[transition-state theory on r2SCAN+rVV10] amorphous SiO2 with 4.1 OH per nm², tetrakis(tert-butoxo)hafnium adsorbed on a full inhibitor layer of butylphosphonic acid (bound by BuPO3H2 + OH* → PC4H10O3* + H2O; 3.4 per nm²), 1.45 nm² cell (remark: not checked against measurements; crowded by its periodic images; one patch of a glass that a learned potential made; the slab has a lower form; with estimated vibrations): activation energy for molecular desorption from the Arrhenius equation at 250 °C = 0.85 eV, log10 A (s⁻¹), molecular desorption, 250 °C = 20.8, log10 of the molecular desorption rate constant in s⁻¹ at 150 °C = 10.7, log10 of the molecular desorption rate constant in s⁻¹ at 250 °C = 12.7
[transition-state theory on HSE06-D3(BJ)//r2SCAN+rVV10] a-Si₃N₄ with 4.3 NH₂/nm² and 4.3 NH/nm², AsH3 adsorbed, 1.16 nm² supercell (remark: not checked against measurements; one patch of a glass that a learned potential made; the slab has a lower form): activation energy for molecular desorption from the Arrhenius equation at 250 °C = 0.39 eV, log10 of the molecular desorption rate constant in s⁻¹ at 150 °C = 10.2, log10 of the molecular desorption rate constant in s⁻¹ at 250 °C = 11.1, log10 of the molecular desorption rate constant in s⁻¹ at 350 °C = 11.7, log10 of the molecular desorption rate constant in s⁻¹ at 450 °C = 12.1